DFT results

We ran r²SCAN on Mg2InAsN4 [Pmn21] and found that its ρ is 4.783 g cm⁻³, its mean nearest-neighbour distance is 1.910 Å, its unit cell dimension a is 6.609 Å, its cell parameter along the b axis is 5.788 Å, its cell parameter along the c axis is 5.343 Å and its mean interatomic distance between arsenic and its 4 nearest neighbouring atoms is 1.810 Å.
When substitutional Te on the S site (TeS) (site 1 of 5) in 15R-ZnS [R3m] (1-in-15 replacement) is calculated with rev-vdW-DF2 (remark: doubtful: it includes the strain energy of another functional's geometry), the ΔE_sub is 1.39 eV.